Crystal & Symmetry & Case & Functional & Remark & Griffith work of fracture after relaxation in a 1×1 in-plane cell (both fracture surfaces together) [J m-2] & Rigid decohesion energy (sum over both surfaces, no relaxation) [J m-2] & Rigid-block cohesive strength estimated at the separation of maximum traction in r2SCAN [GPa] \\
\hline
cubic copper (Cu) & Fm$\bar{3}$m & (210) cleavage, fracture between adjacent planes of atoms initially 0.80 Å apart & r2SCAN+rVV10 on r2SCAN geometries & not checked against measurements & 4.41 & 4.55 & 24.6 \\